Calculated properties

C12H36Cl2MoP4 [I-42m] / r2SCAN+rVV10 / formation energy: -0.27 eV/atom
Pd2AgSn8 [C2/m] / r2SCAN meta-GGA / mean Bader basin volume (Pd): 20.6 Å³ / mean Bader basin volume (Ag): 23.3 Å³ / mean Bader basin volume (Sn): 25.5 Å³
NbV2Pt8 [C2/m] / r2SCAN meta-GGA / formation energy: -0.58 eV/atom
Cu2Sn3 [P6_3/mmc] / r2SCAN meta-GGA / shear modulus: 26.5 GPa / Young's modulus: 71.4 GPa / Poisson ratio: 0.35 / density: 7.77 g/cm³ / hydrostatic bulk modulus: 78.2 GPa / universal anisotropy index: 0.20
Ba8IrPt3 [R-3m] / r2SCAN+rVV10 / volume: 43.7 Å³/atom
Sr2Pd4Sn3As [P-4m2] / r2SCAN meta-GGA / states at the Fermi level: 0.44 per eV per atom
VCr2C [Cmcm] / r2SCAN meta-GGA / reflectance (450 nm): 57 % / reflectance (550 nm): 57 % / reflectance (633 nm): 59 % / reflectance (650 nm): 59 %
C12H16N2O [P-1] / HSE06 hybrid DFT / computed band gap: 3.75 eV